Calculated properties

1. Co₄In₃Sn₄Pb (Amm2, orthorhombic): r2SCAN volume per atom 18.5 Å3/atom
2. Ag₂HgGeS₃Se(010) (Cm, monoclinic), 11.9 Å thin film: HSE06 average nearest-neighbour interatomic distance 2.351 Å, film thickness measured between the outermost atomic centers 11.84 Å, shortest interatomic distance 2.150 Å